DFT results

According to r2SCAN, AlHfTi2N4 (P2/m, No. 10) has a calculated electronic band gap of 0.00 eV. At the SOGGA11-X level, RuAg2O2F4 (C2/m, No. 12) shows a calculated electronic band gap of 3.73 eV. At the SOGGA level, La3AuN3 (P4/mmm) (+2.25% uniaxial strain along [100]) shows a calculated electronic band gap of 0.00 eV. At the HSE06 level, ZrTa2SiC4 (R3m, No. 160) shows a calculated electronic band gap of 0.00 eV. According to B1WC, Rb2Na2Li2SbP (Pm, No. 6) has a calculated electronic band gap of 1.34 eV. At the r2SCAN level, CdBeSeTe (R3m, No. 160) shows a calculated electronic band gap of 0.94 eV. At the HSEsol level, Co3AuSn6 (R-3m, No. 166) shows a calculated electronic band gap of 0.00 eV. According to r2SCAN, Pb3HgTe4 (P4/mmm, No. 123) has a calculated electronic band gap of 0.00 eV.